Simulation summary

[r2SCAN+SOC] Cu1 Ir4 Sn4 Zn1 (space group C2/m) (remark: doubtful: it includes the strain energy of another functional's geometry): energy of mixing ΔE_mix (reference states: ZnIr2Sn2 and CuIr2Sn2, both in space group P-3m1) = -1.094 meV atom⁻¹
[rev-vdW-DF2] S4 Se4 Sn3 Zr1 (space group P3m1): calculated VBM–CBM gap = 0.38 eV
[PET-MAD-S 1.6+D3(BJ) (machine-learned potential)] Al4 As7 Ga3 (space group R3m): G_VRH = 40.34 GPa, VRH-averaged elastic modulus E = 101.3 GPa, elastic stiffness constant C11 = 131.4 GPa, elastic stiffness constant C12 = 42.38 GPa, elastic stiffness constant C13 = 33.57 GPa, elastic stiffness constant C33 = 140.2 GPa
[r²SCAN] Ga1 Mg1 Ru1 (space group Cmcm): formation energy = -0.27 eV atom⁻¹
[PBEsol] Co1 Ge1 Ir1 Ti1 (space group I-4m2), uniaxially strained by +2% along [001]: strain-induced change in total energy = 4.107 meV atom⁻¹, stress along the uniaxial loading direction (positive for tension) = 5.089 GPa
[LDA] CdI2-type zirconium ditelluride, uniaxially strained by +1% along [11-20]: mean atomic volume = 28.7 Å^3/atom
[rev-vdW-DF2] IrPdCuGa (space group F-43m): elastic stiffness constant C44 = 102.2 GPa, Poisson's ratio (Voigt–Reuss–Hill average) = 0.355, v_L (polycrystal) = 4.679 km s⁻¹, transverse wave speed c_T in a polycrystalline solid = 2.220 km s⁻¹, θ_D from elastic constants = 310.1 K
[r2SCAN+rVV10] Co1 Nb4 (space group Fmmm): DOS near E_F (about ±0.2 eV) = 1.125 states/eV per atom
[PBEsol] Cl1 Cs2 F3 Pd1 (space group Amm2): mean atomic volume = 25.6 Å^3/atom
[r²SCAN] BaAl2Se4 (space group I4/m): mean atomic volume = 28.8 Å^3/atom
[PBEsol] Y4RuZn3 (space group P4/mmm): minimum optical phonon frequency ω_min at the Γ point (imaginary modes negative) = 57.75 1/cm, phonon-limited in-plane resistivity ρ_ab at room temperature = 48.16 μΩ-cm, e-ph resistivity at room temperature (I ∥ c) = 77.09 μΩ-cm, electron-phonon mass enhancement parameter λ = 0.629, mean free path of electrons at room temperature = 3.171 nm
[HSE06] Ru1 Ti5 (space group Cmmm): minimum optical phonon frequency ω_min at the Γ point (imaginary modes negative) = 118.2 1/cm
[LDA] Hg1 Mg3 S1 Te3 (space group P3m1): minimum optical phonon frequency ω_min at the Γ point (imaginary modes negative) = 18.95 1/cm
[HSE06] C2 Si1 Ta1 (space group Pmn2_1) (remark: doubtful: it includes the strain energy of another functional's geometry): formation energy = 0.04 eV atom⁻¹
[mBEEF] Cd1 Hg1 S1 Se1 (space group R3m) (remark: doubtful: the gap is so narrow that the bands may be inverted): orientationally averaged effective hole mass (harmonic average) = 0.103 m_0
[DD-PBE0] Al2 S1 Se2 (space group Imm2): calculated direct band gap = 3.653 eV